DFT results

vdW-DF-cx gives Zr2FePd (P4/mmm) a net magnetization of 0.2 μB per atom.
PET-MAD-S 1.6 (machine-learned potential) gives TiNb2CN2 (I4/mmm) a formation energy per atom of -1.2 eV per atom.
PET-MAD-S 1.6 (machine-learned potential) predicts that tetragonal MgPb$_2$S$_2$Se (I4/mmm, #139) has a cell volume per atom of 25 Å3/atom.
HSE06 predicts that Zr2Nb2CN (P2/m) (on the lattice of Zr2Mo2CN) has a DOS within ~0.2 eV of E$_F$ of 0.320 states/eV per atom.
SevenNet-l3i5 (machine-learned potential) gives tetragonal Ge$_3$S$_2$Se (P4/mmm, #123) (remark: without LO-TO splitting) a highest phonon wavenumber at q = 0 (without LO–TO splitting) of 208 1/cm.
PBEsol gives Fe2Co (Fd-3m) a cell volume per atom of 11 Å3/atom.
r2SCAN predicts that tetragonal LaZr$_3$ (P4/mmm, #123) has a DOS within ~0.2 eV of E$_F$ of 1.345 states/eV per atom, a ⟨v$_F$⟩ of 3.391 10⁵ m/s, a Drude plasma energy ħω_p averaged over directions of 4.599 eV, a ħω_p,c of 4.035 eV, an orientation-averaged ρλ product of 9.928 10⁻¹⁶ Ω m² and a ρ$_{0λ}$ within the basal plane of 8.526 10⁻¹⁶ Ω m².
LDA gives orthorhombic AlCu$_2$Ni (Pmm2, #25) a DOS within ~0.2 eV of E$_F$ of 0.371 states/eV per atom and a ⟨v$_F$⟩ of 6.236 10⁵ m/s.
r2SCAN gives orthorhombic ordered Zn$_{0.75}$Hg$_{0.25}$S (Cmmm, #65) a cell volume per atom of 18 Å3/atom.
r2SCAN gives IrPtCuGa (F-43m) a DOS within ~0.2 eV of E$_F$ of 0.334 states/eV per atom, a ⟨v$_F$⟩ of 6.450 10⁵ m/s, a Drude plasma energy ħω_p averaged over directions of 5.749 eV and an orientation-averaged ρλ product of 11.93 10⁻¹⁶ Ω m².
r2SCAN gives Sc2ZrTiAu8 (I4/mmm) a density of 13.81 g/cm³, an average nearest-neighbour interatomic distance of 2.873 Å, a length of lattice vector a of 4.985 Å, a lattice parameter c of 17.46 Å and an average distance from the Au site to its 10 nearest neighbors of 2.893 Å.
PET-OMat-S (machine-learned potential) predicts that In3BAsSb3 (R3m) (remark: without LO-TO splitting) has a highest phonon wavenumber at q = 0 (without LO–TO splitting) of 509 1/cm.